Relaxed structures from a DFT study of B substituting for Si at the Σ9 (221)[1-10] symmetric tilt grain boundary in diamond-cubic Si

They can include metastable forms and reference structures, such as a clean host or a free molecule. Learned potentials proposed many of the starting structures, and made any amorphous part.

A periodic cell (BSi203), relaxed in r2SCAN:
204
Lattice="11.549 0 0 0 11.549 0 0 0 31.0026" pbc="T T T"
Si 2.887 6.937 0.273
Si 6.733 6.936 0.279
Si 10.59 6.936 0.279
Si 0.965 5.62 0.698
Si 4.809 5.62 0.698
Si 8.661 5.625 0.696
Si 8.663 10.037 1.275
Si 0.966 10.052 1.262
Si 4.811 10.052 1.262
Si 2.888 8.789 1.669
Si 6.726 8.781 1.686
Si 10.598 8.781 1.686
Si 6.736 1.538 2.112
Si 10.586 1.539 2.112
Si 2.887 1.559 2.144
Si 0.964 0.335 2.716
Si 4.806 0.335 2.716
Si 8.66 0.33 2.715
Si 0.975 4.842 2.926
Si 4.801 4.842 2.926
Si 8.662 4.843 2.923
Si 6.731 3.549 3.349
Si 10.59 3.55 3.349
Si 2.886 3.557 3.425
Si 2.889 8.037 3.908
Si 6.71 8.035 3.936
Si 10.616 8.034 3.937
Si 8.66 6.756 4.331
Si 0.987 6.712 4.381
Si 4.785 6.712 4.381
Si 8.664 11.216 4.932
Si 0.983 11.253 4.941
Si 4.795 11.254 4.941
Si 2.885 9.936 5.314
Si 6.718 9.951 5.319
Si 10.601 9.95 5.318
Si 6.733 2.889 5.65
Si 10.595 2.889 5.65
Si 2.89 3.107 5.805
Si 8.66 1.635 6.201
Si 1.004 1.687 6.208
Si 4.766 1.687 6.208
Si 1.177 5.94 6.637
Si 4.6 5.938 6.636
Si 8.663 6.075 6.592
B 2.881 4.792 7.028
Si 6.68 4.806 7.019
Si 10.636 4.807 7.019
Si 6.712 9.266 7.544
Si 10.614 9.266 7.544
Si 2.889 9.29 7.556
Si 0.986 7.95 7.919
Si 4.78 7.949 7.918
Si 8.658 8.014 7.939
Si 0.963 0.99 8.467
Si 4.815 0.989 8.467
Si 8.663 0.956 8.468
Si 2.884 11.234 8.904
Si 6.72 11.211 8.901
Si 10.597 11.211 8.901
Si 2.889 4.216 9.039
Si 6.734 4.129 9.284
Si 10.593 4.13 9.285
Si 1.009 2.927 9.809
Si 4.76 2.927 9.807
Si 8.659 2.875 9.849
Si 0.974 7.381 10.179
Si 4.801 7.38 10.178
Si 8.662 7.381 10.183
Si 2.883 6.063 10.516
Si 6.729 6.097 10.565
Si 10.588 6.098 10.565
Si 2.887 10.582 11.177
Si 6.733 10.577 11.177
Si 10.589 10.577 11.177
Si 0.962 9.272 11.592
Si 4.806 9.271 11.591
Si 8.659 9.274 11.594
Si 0.978 2.252 12.118
Si 4.796 2.252 12.117
Si 8.662 2.232 12.151
Si 2.885 0.947 12.577
Si 6.721 0.951 12.564
Si 10.598 0.951 12.565
Si 2.888 5.435 12.751
Si 6.736 5.446 12.786
Si 10.588 5.447 12.786
Si 0.964 4.24 13.386
Si 4.808 4.24 13.385
Si 8.661 4.241 13.391
Si 0.963 8.533 13.834
Si 4.808 8.533 13.834
Si 8.66 8.536 13.837
Si 2.885 7.262 14.22
Si 6.734 7.274 14.245
Si 10.584 7.274 14.245
Si 2.886 0.16 14.803
Si 6.728 0.162 14.795
Si 10.593 0.162 14.796
Si 0.963 10.391 15.223
Si 4.808 10.391 15.223
Si 8.66 10.401 15.215
Si 0.961 4.612 15.746
Si 4.808 4.612 15.745
Si 8.659 4.614 15.75
Si 2.886 5.927 16.158
Si 6.734 5.926 16.169
Si 10.586 5.926 16.169
Si 2.885 1.5 16.733
Si 6.733 1.501 16.728
Si 10.586 1.501 16.728
Si 0.962 2.762 17.143
Si 4.811 2.762 17.143
Si 8.661 2.76 17.142
Si 0.962 10.019 17.584
Si 4.811 10.019 17.584
Si 8.661 10.022 17.578
Si 2.888 11.223 18.192
Si 6.737 11.224 18.189
Si 10.587 11.224 18.189
Si 2.885 6.716 18.387
Si 6.735 6.715 18.394
Si 10.585 6.715 18.394
Si 0.963 8.011 18.823
Si 4.812 8.011 18.823
Si 8.662 8.012 18.82
Si 0.96 3.506 19.387
Si 4.81 3.506 19.387
Si 8.659 3.504 19.386
Si 2.887 4.812 19.803
Si 6.737 4.81 19.807
Si 10.586 4.81 19.807
Si 2.885 0.332 20.412
Si 6.735 0.332 20.41
Si 10.584 0.332 20.41
Si 0.963 1.617 20.803
Si 4.813 1.617 20.803
Si 8.662 1.616 20.804
Si 0.961 8.662 21.129
Si 4.81 8.662 21.129
Si 8.66 8.663 21.127
Si 2.888 9.918 21.695
Si 6.737 9.919 21.694
Si 10.587 9.919 21.694
Si 2.885 5.462 22.082
Si 6.735 5.461 22.084
Si 10.584 5.461 22.084
Si 0.963 6.761 22.526
Si 4.813 6.761 22.526
Si 8.662 6.762 22.526
Si 0.96 2.246 23.051
Si 4.81 2.246 23.051
Si 8.659 2.245 23.052
Si 2.888 3.532 23.452
Si 6.738 3.532 23.453
Si 10.587 3.532 23.453
Si 2.885 10.566 23.977
Si 6.734 10.566 23.976
Si 10.584 10.566 23.976
Si 0.963 0.317 24.42
Si 4.812 0.317 24.42
Si 8.662 0.316 24.421
Si 0.96 7.408 24.808
Si 4.809 7.408 24.808
Si 8.659 7.409 24.809
Si 2.888 8.664 25.373
Si 6.736 8.665 25.375
Si 10.588 8.665 25.375
Si 2.885 4.161 25.7
Si 6.735 4.161 25.701
Si 10.584 4.161 25.701
Si 0.963 5.446 26.091
Si 4.813 5.446 26.091
Si 8.662 5.447 26.093
Si 0.961 0.968 26.697
Si 4.81 0.968 26.697
Si 8.66 0.966 26.699
Si 2.888 2.272 27.118
Si 6.738 2.272 27.118
Si 10.587 2.272 27.118
Si 2.885 9.316 27.678
Si 6.733 9.317 27.681
Si 10.586 9.317 27.681
Si 0.965 10.614 28.113
Si 4.81 10.614 28.113
Si 8.662 10.61 28.112
Si 0.959 6.102 28.312
Si 4.811 6.102 28.312
Si 8.659 6.104 28.313
Si 2.886 7.307 28.916
Si 6.735 7.309 28.921
Si 10.586 7.309 28.921
Si 2.887 3.016 29.362
Si 6.737 3.013 29.363
Si 10.585 3.013 29.362
Si 0.962 4.276 29.773
Si 4.813 4.276 29.773
Si 8.662 4.277 29.773
Si 0.967 11.403 30.341
Si 4.807 11.403 30.341
Si 8.662 11.384 30.344
Si 2.888 1.177 30.776
Si 6.74 1.157 30.756
Si 10.585 1.157 30.756

A periodic cell (BSi203), relaxed in r2SCAN:
204
Lattice="11.549 0 0 0 11.549 0 0 0 31.0026" pbc="T T T"
Si 2.885 6.939 0.281
Si 6.737 6.938 0.277
Si 10.589 6.939 0.282
Si 0.962 5.633 0.734
Si 4.811 5.624 0.697
Si 8.662 5.624 0.697
Si 0.964 10.046 1.259
Si 4.8 10.042 1.273
Si 8.677 10.042 1.274
Si 2.872 8.773 1.699
Si 6.737 8.794 1.669
Si 10.602 8.773 1.7
Si 2.882 1.545 2.106
Si 6.736 1.536 2.107
Si 10.59 1.545 2.107
Si 0.96 0.331 2.71
Si 4.804 0.336 2.712
Si 8.664 0.336 2.712
Si 4.808 4.845 2.923
Si 8.667 4.845 2.924
Si 0.964 4.884 2.984
Si 6.735 3.55 3.341
Si 2.874 3.552 3.349
Si 10.597 3.553 3.35
Si 2.845 8.014 3.946
Si 10.633 8.014 3.946
Si 6.738 8.062 3.911
Si 4.806 6.757 4.33
Si 8.664 6.758 4.33
Si 0.961 6.678 4.578
Si 0.964 11.22 4.928
Si 4.798 11.245 4.934
Si 8.678 11.246 4.933
Si 2.885 9.932 5.317
Si 10.582 9.933 5.316
Si 6.734 9.968 5.313
Si 6.738 2.897 5.643
Si 2.862 2.958 5.664
Si 10.615 2.958 5.664
Si 0.959 1.645 6.192
Si 4.785 1.674 6.204
Si 8.683 1.673 6.203
B 0.967 6.094 6.582
Si 4.761 6.076 6.592
Si 8.717 6.077 6.592
Si 6.734 4.808 7.018
Si 2.67 4.942 6.97
Si 10.798 4.944 6.971
Si 2.837 9.244 7.542
Si 10.639 9.243 7.541
Si 6.737 9.305 7.546
Si 0.957 7.797 7.791
Si 4.801 8.02 7.933
Si 8.664 8.02 7.933
Si 0.963 0.985 8.468
Si 4.796 0.97 8.463
Si 8.679 0.969 8.462
Si 2.865 11.199 8.892
Si 6.733 11.238 8.902
Si 10.602 11.198 8.891
Si 2.861 4.171 9.231
Si 10.615 4.172 9.232
Si 6.738 4.129 9.283
Si 4.781 2.899 9.823
Si 8.688 2.898 9.823
Si 0.96 2.899 9.852
Si 0.963 7.376 10.11
Si 4.808 7.38 10.177
Si 8.666 7.381 10.177
Si 2.874 6.098 10.565
Si 6.734 6.097 10.565
Si 10.594 6.099 10.565
Si 2.882 10.575 11.171
Si 6.736 10.581 11.175
Si 10.589 10.575 11.171
Si 0.959 9.256 11.555
Si 4.809 9.273 11.59
Si 8.659 9.273 11.59
Si 4.801 2.243 12.133
Si 8.672 2.242 12.134
Si 0.962 2.236 12.151
Si 2.884 0.938 12.576
Si 10.586 0.938 12.576
Si 6.735 0.953 12.564
Si 2.886 5.447 12.785
Si 6.737 5.445 12.787
Si 10.588 5.447 12.785
Si 0.961 4.241 13.396
Si 4.808 4.241 13.39
Si 8.663 4.241 13.39
Si 0.961 8.529 13.811
Si 4.81 8.534 13.835
Si 8.66 8.534 13.835
Si 2.884 7.274 14.244
Si 6.734 7.273 14.245
Si 10.585 7.274 14.244
Si 2.885 0.154 14.803
Si 6.736 0.164 14.797
Si 10.586 0.154 14.803
Si 0.961 10.384 15.212
Si 4.813 10.393 15.222
Si 8.658 10.393 15.222
Si 0.96 4.615 15.755
Si 4.809 4.614 15.751
Si 8.661 4.614 15.751
Si 2.885 5.929 16.171
Si 6.736 5.926 16.171
Si 10.586 5.929 16.171
Si 2.885 1.499 16.731
Si 6.735 1.501 16.731
Si 10.586 1.498 16.731
Si 0.962 2.76 17.146
Si 4.81 2.76 17.145
Si 8.662 2.76 17.145
Si 0.962 10.012 17.577
Si 4.813 10.018 17.584
Si 8.66 10.018 17.584
Si 2.887 11.22 18.189
Si 6.738 11.224 18.192
Si 10.589 11.22 18.189
Si 2.886 6.714 18.398
Si 6.735 6.713 18.397
Si 10.584 6.714 18.398
Si 0.963 8.009 18.827
Si 4.813 8.01 18.826
Si 8.661 8.01 18.826
Si 0.96 3.502 19.389
Si 4.81 3.502 19.389
Si 8.66 3.502 19.389
Si 2.887 4.808 19.809
Si 6.737 4.807 19.809
Si 10.586 4.808 19.809
Si 2.884 0.328 20.411
Si 6.735 0.33 20.413
Si 10.585 0.328 20.411
Si 0.963 1.613 20.805
Si 4.812 1.613 20.805
Si 8.663 1.613 20.805
Si 0.96 8.66 21.133
Si 4.811 8.661 21.132
Si 8.659 8.661 21.132
Si 2.888 9.916 21.697
Si 6.738 9.918 21.698
Si 10.587 9.916 21.697
Si 2.885 5.458 22.086
Si 6.735 5.457 22.085
Si 10.584 5.458 22.086
Si 0.963 6.757 22.53
Si 4.813 6.758 22.527
Si 8.662 6.758 22.527
Si 0.96 2.243 23.052
Si 4.809 2.243 23.053
Si 8.66 2.243 23.053
Si 2.888 3.529 23.455
Si 6.738 3.529 23.455
Si 10.588 3.529 23.455
Si 2.885 10.563 23.979
Si 6.734 10.564 23.98
Si 10.584 10.563 23.979
Si 0.963 0.314 24.422
Si 4.812 0.315 24.424
Si 8.663 0.315 24.424
Si 0.96 7.402 24.813
Si 4.81 7.404 24.809
Si 8.659 7.404 24.809
Si 2.888 8.66 25.374
Si 6.737 8.661 25.374
Si 10.587 8.66 25.374
Si 2.884 4.158 25.703
Si 6.735 4.158 25.703
Si 10.585 4.158 25.703
Si 0.963 5.442 26.102
Si 4.812 5.443 26.094
Si 8.663 5.443 26.094
Si 0.961 0.965 26.698
Si 4.809 0.965 26.702
Si 8.662 0.965 26.702
Si 2.886 2.272 27.121
Si 6.738 2.269 27.12
Si 10.589 2.272 27.121
Si 2.885 9.31 27.678
Si 6.735 9.312 27.679
Si 10.585 9.31 27.678
Si 0.963 10.607 28.108
Si 4.811 10.606 28.112
Si 8.664 10.606 28.112
Si 0.959 6.096 28.326
Si 4.809 6.098 28.315
Si 8.659 6.098 28.315
Si 2.886 7.306 28.924
Si 6.736 7.304 28.919
Si 10.586 7.306 28.924
Si 2.883 3.015 29.366
Si 6.736 3.007 29.365
Si 10.59 3.015 29.366
Si 0.963 4.279 29.804
Si 4.813 4.272 29.777
Si 8.662 4.272 29.777
Si 0.962 11.39 30.334
Si 4.806 11.384 30.341
Si 8.668 11.383 30.342
Si 6.738 1.146 30.754
Si 2.887 1.157 30.752
Si 10.589 1.157 30.753

A periodic cell (BSi203), relaxed in r2SCAN:
204
Lattice="11.549 0 0 0 11.549 0 0 0 31.0026" pbc="T T T"
Si 2.888 6.948 0.297
Si 6.737 6.938 0.275
Si 10.587 6.938 0.276
Si 0.964 5.626 0.697
Si 4.81 5.626 0.697
Si 8.662 5.624 0.693
Si 0.969 10.05 1.261
Si 4.809 10.049 1.26
Si 8.663 10.051 1.259
Si 2.888 8.797 1.71
Si 6.736 8.792 1.668
Si 10.589 8.792 1.669
Si 2.886 1.528 2.111
Si 6.722 1.522 2.127
Si 10.601 1.522 2.127
Si 0.978 0.308 2.742
Si 4.793 0.308 2.741
Si 8.659 0.33 2.718
Si 0.966 4.844 2.923
Si 4.81 4.843 2.922
Si 8.663 4.836 2.917
Si 2.886 3.541 3.344
Si 6.731 3.544 3.345
Si 10.59 3.545 3.345
Si 6.735 8.054 3.912
Si 10.593 8.055 3.913
Si 2.89 8.091 3.974
Si 8.661 6.749 4.322
Si 0.973 6.752 4.332
Si 4.8 6.752 4.332
Si 8.663 11.233 4.938
Si 1.009 11.185 4.965
Si 4.769 11.184 4.964
Si 6.73 9.949 5.325
Si 10.589 9.95 5.325
Si 2.888 2.888 5.645
Si 6.723 2.912 5.649
Si 10.602 2.912 5.649
Si 2.884 9.869 5.571
Si 0.958 1.626 6.204
Si 4.809 1.625 6.204
Si 8.659 1.662 6.205
Si 8.663 6.097 6.596
Si 0.992 6.161 6.62
Si 4.787 6.161 6.62
Si 2.884 4.805 7.02
Si 6.708 4.83 7.033
Si 10.61 4.83 7.033
B 2.893 9.307 7.546
Si 6.683 9.286 7.558
Si 10.645 9.287 7.558
Si 8.659 8.035 7.943
Si 1.176 8.172 7.905
Si 4.592 8.171 7.905
Si 1.012 0.922 8.463
Si 4.764 0.923 8.463
Si 8.662 0.982 8.472
Si 2.882 11.011 8.752
Si 6.726 11.231 8.898
Si 10.589 11.232 8.898
Si 2.888 4.142 9.295
Si 6.721 4.128 9.292
Si 10.603 4.127 9.292
Si 0.978 2.85 9.842
Si 4.79 2.85 9.842
Si 8.659 2.889 9.853
Si 0.988 7.417 10.126
Si 4.788 7.417 10.125
Si 8.662 7.372 10.176
Si 6.705 6.115 10.54
Si 10.612 6.115 10.54
Si 2.884 6.112 10.57
Si 2.886 10.564 11.103
Si 6.731 10.573 11.172
Si 10.59 10.573 11.172
Si 0.969 9.269 11.587
Si 4.798 9.269 11.587
Si 8.658 9.269 11.588
Si 0.966 2.225 12.15
Si 4.806 2.225 12.15
Si 8.661 2.235 12.153
Si 2.885 0.914 12.543
Si 6.734 0.935 12.578
Si 10.584 0.935 12.578
Si 2.887 5.447 12.786
Si 6.723 5.457 12.767
Si 10.599 5.457 12.767
Si 0.963 4.237 13.387
Si 4.809 4.237 13.387
Si 8.66 4.258 13.368
Si 0.962 8.532 13.831
Si 4.808 8.532 13.831
Si 8.659 8.531 13.833
Si 2.884 7.271 14.248
Si 6.731 7.273 14.24
Si 10.586 7.273 14.24
Si 2.885 0.145 14.785
Si 6.735 0.151 14.805
Si 10.585 0.151 14.805
Si 0.961 10.386 15.223
Si 4.809 10.386 15.223
Si 8.66 10.386 15.225
Si 0.959 4.612 15.747
Si 4.81 4.612 15.747
Si 8.659 4.617 15.736
Si 2.885 5.924 16.171
Si 6.735 5.927 16.165
Si 10.585 5.927 16.166
Si 2.885 1.496 16.714
Si 6.735 1.498 16.73
Si 10.584 1.498 16.73
Si 0.963 2.758 17.139
Si 4.809 2.758 17.139
Si 8.661 2.763 17.134
Si 0.962 10.017 17.584
Si 4.811 10.017 17.584
Si 8.661 10.016 17.585
Si 2.888 11.224 18.185
Si 6.738 11.222 18.191
Si 10.588 11.222 18.192
Si 2.885 6.713 18.396
Si 6.735 6.713 18.393
Si 10.584 6.713 18.393
Si 0.963 8.009 18.825
Si 4.813 8.009 18.825
Si 8.662 8.008 18.825
Si 0.961 3.501 19.384
Si 4.809 3.501 19.384
Si 8.659 3.503 19.381
Si 2.887 4.807 19.808
Si 6.736 4.807 19.805
Si 10.587 4.807 19.805
Si 2.885 0.331 20.407
Si 6.735 0.33 20.412
Si 10.584 0.33 20.412
Si 0.963 1.615 20.803
Si 4.812 1.615 20.803
Si 8.662 1.616 20.802
Si 0.96 8.661 21.13
Si 4.81 8.661 21.13
Si 8.66 8.66 21.13
Si 2.888 9.918 21.693
Si 6.738 9.917 21.696
Si 10.587 9.917 21.696
Si 2.885 5.459 22.084
Si 6.735 5.458 22.083
Si 10.585 5.458 22.083
Si 0.963 6.759 22.526
Si 4.813 6.759 22.526
Si 8.663 6.758 22.526
Si 0.96 2.244 23.051
Si 4.809 2.244 23.051
Si 8.659 2.246 23.05
Si 2.888 3.53 23.454
Si 6.737 3.531 23.455
Si 10.588 3.531 23.455
Si 2.885 10.565 23.976
Si 6.735 10.565 23.977
Si 10.584 10.565 23.977
Si 0.963 0.316 24.421
Si 4.813 0.316 24.421
Si 8.663 0.317 24.421
Si 0.96 7.407 24.808
Si 4.81 7.407 24.808
Si 8.66 7.406 24.807
Si 2.888 8.663 25.373
Si 6.738 8.663 25.373
Si 10.587 8.663 25.373
Si 2.885 4.16 25.701
Si 6.733 4.16 25.703
Si 10.586 4.16 25.703
Si 0.965 5.447 26.095
Si 4.811 5.447 26.095
Si 8.663 5.444 26.091
Si 0.961 0.967 26.698
Si 4.811 0.967 26.698
Si 8.66 0.968 26.698
Si 2.888 2.272 27.118
Si 6.737 2.272 27.122
Si 10.588 2.272 27.122
Si 2.886 9.315 27.678
Si 6.736 9.315 27.678
Si 10.584 9.316 27.678
Si 0.963 10.61 28.109
Si 4.813 10.61 28.109
Si 8.662 10.612 28.111
Si 0.963 6.106 28.316
Si 4.806 6.106 28.316
Si 8.659 6.101 28.312
Si 2.887 7.315 28.933
Si 6.737 7.307 28.918
Si 10.585 7.307 28.918
Si 2.887 3.014 29.363
Si 6.734 3.013 29.368
Si 10.589 3.013 29.368
Si 0.965 4.279 29.775
Si 4.811 4.278 29.775
Si 8.662 4.274 29.773
Si 0.965 11.393 30.336
Si 4.809 11.393 30.336
Si 8.662 11.4 30.339
Si 2.888 1.159 30.755
Si 6.732 1.158 30.764
Si 10.593 1.158 30.765

A periodic cell (BSi203), relaxed in r2SCAN:
204
Lattice="11.549 0 0 0 11.549 0 0 0 31.0026" pbc="T T T"
Si 2.887 6.94 0.271
Si 6.737 6.936 0.267
Si 10.586 6.936 0.267
Si 0.962 5.623 0.687
Si 4.811 5.623 0.688
Si 8.661 5.622 0.689
Si 0.962 10.05 1.254
Si 4.813 10.05 1.254
Si 8.662 10.051 1.252
Si 2.887 8.791 1.672
Si 6.738 8.788 1.665
Si 10.585 8.788 1.665
Si 2.887 1.534 2.103
Si 6.736 1.536 2.105
Si 10.587 1.535 2.105
Si 0.962 0.329 2.712
Si 4.811 0.329 2.712
Si 8.661 0.33 2.71
Si 0.963 4.839 2.916
Si 4.812 4.839 2.916
Si 8.662 4.837 2.917
Si 2.887 3.543 3.342
Si 6.735 3.544 3.346
Si 10.587 3.544 3.346
Si 6.74 8.045 3.911
Si 10.585 8.045 3.911
Si 2.888 8.054 3.922
Si 0.962 6.744 4.33
Si 4.811 6.744 4.33
Si 8.662 6.736 4.337
Si 0.964 11.223 4.934
Si 4.813 11.223 4.935
Si 8.663 11.223 4.931
Si 2.886 9.945 5.346
Si 6.736 9.938 5.322
Si 10.585 9.938 5.322
Si 2.889 2.891 5.646
Si 6.736 2.892 5.652
Si 10.591 2.892 5.652
Si 0.963 1.636 6.217
Si 4.809 1.636 6.217
Si 8.661 1.638 6.213
Si 0.965 6.094 6.606
Si 4.812 6.094 6.606
Si 8.663 6.078 6.619
Si 2.885 4.791 7.045
Si 6.725 4.784 7.062
Si 10.595 4.784 7.062
Si 2.889 9.331 7.604
Si 6.739 9.31 7.569
Si 10.589 9.31 7.569
Si 0.965 8.027 7.97
Si 4.806 8.027 7.971
Si 8.66 8.019 7.969
Si 0.976 0.995 8.499
Si 4.804 0.994 8.498
Si 8.664 0.995 8.495
Si 6.731 11.243 8.933
Si 10.589 11.244 8.933
Si 2.885 11.251 9.005
Si 2.889 4.133 9.321
Si 6.709 4.134 9.349
Si 10.618 4.133 9.349
Si 0.988 2.859 9.944
Si 4.781 2.859 9.943
Si 8.659 2.903 9.889
Si 0.983 7.424 10.221
Si 4.795 7.425 10.222
Si 8.664 7.383 10.213
Si 2.884 6.105 10.594
Si 6.715 6.119 10.602
Si 10.602 6.118 10.601
Si 6.732 10.585 11.206
Si 10.595 10.585 11.206
Si 2.89 10.8 11.356
Si 1.008 9.338 11.619
Si 4.76 9.339 11.62
Si 8.659 9.281 11.611
Si 1.179 2.084 12.233
Si 4.598 2.083 12.232
Si 8.663 2.221 12.177
B 2.881 0.935 12.605
Si 6.679 0.957 12.59
Si 10.636 0.958 12.59
Si 2.891 5.434 12.81
Si 6.711 5.405 12.802
Si 10.618 5.405 12.802
Si 0.991 4.165 13.391
Si 4.782 4.165 13.39
Si 8.661 4.236 13.396
Si 0.962 8.543 13.841
Si 4.81 8.543 13.841
Si 8.66 8.504 13.839
Si 2.883 7.277 14.249
Si 6.718 7.255 14.242
Si 10.598 7.255 14.241
Si 2.886 0.238 14.576
Si 6.738 0.139 14.797
Si 10.584 0.139 14.797
Si 1.001 10.432 15.184
Si 4.768 10.432 15.184
Si 8.659 10.37 15.221
Si 0.965 4.606 15.742
Si 4.803 4.606 15.742
Si 8.659 4.613 15.752
Si 2.886 5.924 16.169
Si 6.73 5.918 16.168
Si 10.591 5.918 16.168
Si 2.883 1.484 16.616
Si 6.731 1.497 16.716
Si 10.585 1.497 16.717
Si 0.976 2.747 17.122
Si 4.795 2.746 17.122
Si 8.66 2.753 17.135
Si 0.974 10.03 17.546
Si 4.799 10.03 17.545
Si 8.661 10.015 17.58
Si 2.89 11.25 18.14
Si 6.733 11.219 18.174
Si 10.595 11.219 18.174
Si 2.885 6.716 18.388
Si 6.729 6.717 18.386
Si 10.589 6.717 18.386
Si 0.968 8.023 18.801
Si 4.809 8.023 18.801
Si 8.663 8.007 18.817
Si 0.963 3.497 19.366
Si 4.804 3.497 19.366
Si 8.658 3.505 19.374
Si 2.887 4.807 19.795
Si 6.732 4.807 19.792
Si 10.592 4.807 19.792
Si 2.884 0.339 20.372
Si 6.731 0.329 20.395
Si 10.585 0.33 20.395
Si 0.964 1.617 20.791
Si 4.812 1.616 20.791
Si 8.662 1.614 20.789
Si 0.96 8.666 21.109
Si 4.809 8.666 21.109
Si 8.659 8.661 21.12
Si 2.888 9.928 21.667
Si 6.738 9.919 21.683
Si 10.588 9.919 21.683
Si 2.885 5.46 22.07
Si 6.732 5.459 22.069
Si 10.586 5.459 22.069
Si 0.964 6.763 22.509
Si 4.812 6.763 22.509
Si 8.663 6.758 22.514
Si 0.96 2.245 23.038
Si 4.808 2.245 23.038
Si 8.658 2.244 23.037
Si 2.888 3.532 23.442
Si 6.737 3.531 23.441
Si 10.588 3.531 23.441
Si 2.885 10.569 23.954
Si 6.734 10.566 23.964
Si 10.584 10.566 23.965
Si 0.963 0.317 24.408
Si 4.812 0.317 24.408
Si 8.662 0.317 24.409
Si 0.96 7.409 24.792
Si 4.809 7.409 24.792
Si 8.659 7.406 24.796
Si 2.887 8.667 25.354
Si 6.737 8.664 25.36
Si 10.586 8.664 25.36
Si 2.885 4.162 25.69
Si 6.734 4.162 25.689
Si 10.585 4.161 25.689
Si 0.963 5.448 26.08
Si 4.812 5.448 26.08
Si 8.662 5.445 26.081
Si 0.961 0.967 26.686
Si 4.81 0.967 26.686
Si 8.66 0.968 26.686
Si 2.887 2.273 27.107
Si 6.736 2.273 27.106
Si 10.587 2.273 27.106
Si 2.885 9.317 27.663
Si 6.735 9.316 27.666
Si 10.585 9.316 27.666
Si 0.962 10.611 28.098
Si 4.812 10.611 28.098
Si 8.662 10.611 28.098
Si 0.96 6.104 28.302
Si 4.809 6.104 28.302
Si 8.659 6.102 28.303
Si 2.886 7.311 28.909
Si 6.736 7.308 28.909
Si 10.585 7.308 28.909
Si 2.886 3.014 29.352
Si 6.735 3.014 29.351
Si 10.586 3.014 29.351
Si 0.963 4.277 29.763
Si 4.811 4.277 29.763
Si 8.662 4.276 29.764
Si 0.962 11.394 30.327
Si 4.811 11.394 30.327
Si 8.661 11.396 30.326
Si 2.887 1.159 30.746
Si 6.736 1.161 30.747
Si 10.587 1.161 30.747
